{"compound": "diamond (111) terminated with 2/3 F and 1/3 H", "method": "Our DFT code (r2SCAN)", "ionisation potential [eV]": 6.66, "electron affinity [eV]": 2.28}
{"compound": "⅔ H + ⅓ Cl on the C face of 3C-SiC(111)", "method": "VASP (HSE06)", "ionisation potential [eV]": 6.10, "electron affinity [eV]": 3.85}
{"compound": "CN/CF₃-functionalized Si(111) surface (coverages of ⅔ and ⅓, respectively) at a strain of −2%", "method": "VASP (HSE06)", "ionisation potential [eV]": 8.61, "electron affinity [eV]": 7.66}
{"compound": "chlorine on the (111) surface of silicon", "method": "VASP (HSE06)", "ionisation potential [eV]": 6.12, "electron affinity [eV]": 4.95}
{"compound": "−2% strained diamond (111) with a mixed 2:1 H/OH termination", "method": "HSE06 hybrid DFT", "ionisation potential [eV]": 4.30}
{"compound": "Ge(111) with 1/3 ML each of Cl, F and N under −2% strain", "method": "HSE06 hybrid DFT", "ionisation potential [eV]": 6.22, "electron affinity [eV]": 5.56}
{"compound": "Si(111) surface with 2/3 ML CH₃ and 1/3 ML I", "method": "Our DFT code (r2SCAN)", "ionisation potential [eV]": 4.68, "electron affinity [eV]": 3.92}
{"compound": "CH₃/H/P-terminated 3C-SiC(111) (Si face, θ = 1/3 each, ε = +1%)", "method": "VASP (HSE06)", "ionisation potential [eV]": 6.04}
{"compound": "1:1:1 H/I/SiH₃-terminated Si(111) surface (ε = −2.5%)", "method": "Our DFT code (r2SCAN)", "ionisation potential [eV]": 4.68, "electron affinity [eV]": 4.22}
{"compound": "Si(111) terminated with 2/3 F and 1/3 CN under +2% strain", "method": "HSE06 hybrid DFT", "ionisation potential [eV]": 8.02}
{"compound": "Ge(111) terminated with 2/3 H and 1/3 SH", "method": "Our DFT code (r2SCAN)", "ionisation potential [eV]": 4.75, "electron affinity [eV]": 4.39}
{"compound": "⅔ CN + ⅓ Cl on the Si face of 3C-SiC(111)", "method": "Our DFT code (r2SCAN)", "ionisation potential [eV]": 9.85, "electron affinity [eV]": 8.14}
{"compound": "⅔ P + ⅓ CN on Ge(111)", "method": "VASP (HSE06)", "ionisation potential [eV]": 7.13, "electron affinity [eV]": 6.37}